CaZrP2 in #166, scandium on the zirconium site, on 1 of 7 sublattice sites
functional: HSE12s
N(E) within ~0.4 eV of EF: 0.149 states/eV per atom

HfTiTe4 in #10, lutetium on the hafnium site, on 1 of 4 sublattice sites
functional: HSE06+D3(BJ)
N(E) within ~0.4 eV of EF: 0.181 states/eV per atom

A15 Nb3Al in Pm-3n, Cu substituting for Nb, 1 in 24
functional: r2SCAN+SOC
N(E) within ~0.4 eV of EF: 0.982 states/eV per atom

Y3NiCu2Al3(10-10) slab in #189, d_slab = 6.0 Å
functional: HSE06
remark: doubtful: it includes the strain energy of another functional's geometry
surface energy σ: 1.42 J/m²

TaCuGe(001) slab in #62, d_slab = 14.7 Å
functional: PBEsol
work function Φ: 4.27 eV

Ge4SSe3 in P21/m
functional: sX-LDA
calculated Eg^dir: 1.309 eV

Y6AlTe2 in #189, neutral native tellurium interstitial, cell size N_atoms = 27
functional: HISS
N(E) within ~0.4 eV of EF: 0.636 states/eV per atom

WCuAl in P3112
functional: r2SCAN+SOC
remark: doubtful: it includes the strain energy of another functional's geometry
heat of formation: 0.23 eV per atom

BaCa2Mg in #12, cesium on the barium site, on 1 of 8 sublattice sites
functional: HSE06
N(E) within ~0.4 eV of EF: 0.926 states/eV per atom

In6AlGa3P10 in #6
functional: PBEsol
hole effective mass (harmonic mean over directions): 0.174 m0
mixing enthalpy with respect to R3m In3Al2P5 and R3m In3Ga2P5: 0.308 meV atom⁻¹

alpha-MoB2, aluminum on the molybdenum site, on 1 of 8 sublattice sites
functional: LDA
N(E) within ~0.4 eV of EF: 0.430 states/eV per atom

Hf5TiCN5 in #6, neutral nitrogen vacancy defect (site 3 of 5), 24-atom supercell, referenced to the pure elements
functional: r2SCAN+SOC
remark: doubtful: it includes the strain energy of another functional's geometry
ΔEf: 3.35 eV

HRhS2, nanosheet
functional: PBEsol
E_vac − E_VBM: 5.41 eV

Mg2PtPd3 in #65
functional: PBEsol
Debye temperature from elastic wave velocities: 308.6 K

Ba8Rh3Ag in #166, neutral native barium interstitial, cell size N_atoms = 24
functional: HSE12
N(E) within ~0.4 eV of EF: 0.530 states/eV per atom

NbW3S6Se2 in #156, neutral niobium vacancy defect, cell size N_atoms = 48
functional: r2SCAN+D3(BJ)
N(E) within ~0.4 eV of EF: 0.147 states/eV per atom